When CoMoF5 (I-4) is calculated with r2SCAN+U, the density ρ is 4.16 g cm⁻³ and the E_hull (compound itself excluded from the hull) is 86 meV atom⁻¹.
When Sc2SnGe (C2/m) is calculated with r²SCAN (remark: the magnetic order is undecided), the largest site-resolved magnetic moment is 0.14 Bohr magnetons, the net magnetization is 0.03 T and the abs((N_↑ − N_↓)/(N_↑ + N_↓)) at EF is 22 %.
We ran r2SCAN+U+rVV10 on Co2NiO6Sn (#12) and found that its V/N is 10 A^3/atom.
We ran r2SCAN+U on the (0001) facet of MnSiO3 (manganese(II) metasilicate) (#148) and found that its IP is 3.9 eV.
When Mn23Ta6 (#225) is calculated with r²SCAN, the calculated E_gap is 0.0 eV.
We ran HSE on Bi2Mn2O7 (#227) and found that its calculated E_gap is 1.9 eV.
When Ni5Pt7 (#123) (double counting: fixed, bands: pbesol, kelvin: 600) is calculated with PBEsol+DMFT at 600 K with a fixed double counting, paramagnetic, the DMFT gap in the paramagnetic phase is 0.0 eV, the correlation-induced mass enhancement calculated with DMFT is 1.57, the γ per formula unit (DMFT) is 79.1 mJ/(mol K²), the largest long-lived local moment along one axis in paramagnetic DMFT is 0.40 Bohr magnetons and the largest instantaneous local magnetic moment along one axis from DMFT is 1.08 Bohr magnetons.
We ran r²SCAN on B2O6SrZr (#167) and found that its average sound velocity vm is 3.43 km/s, its highest acoustic velocity v_max over all propagation directions is 7.57 km/s, its minimum sound velocity over all directions is 2.32 km/s, its longitudinal acoustic impedance of the polycrystalline aggregate is 25.6 MRayl and its κ_min (Cahill, 300 K) is 1.12 W/(m K).
We ran r²SCAN on N3O6Rh (#148) and found that its density ρ is 3.49 g cm⁻³, its E_hull (compound itself excluded from the hull) is 38 meV atom⁻¹ and its energy of cohesion is 4.02 eV per atom.
When Al2N (#156) is calculated with r²SCAN, the density ρ is 2.90 g cm⁻³, the E_hull (compound itself excluded from the hull) is 126 meV atom⁻¹, the energy of cohesion is 4.95 eV per atom and the electronic density of states at the Fermi level N(EF) is 0.19 per eV per atom.
We ran r²SCAN on Hf3MgMo (#143) and found that its net spin moment is 0.0 Bohr magnetons per atom.
We ran r²SCAN on Ba3Bi4Zn3 (#220) and found that its net spin moment is 0.0 Bohr magnetons per atom.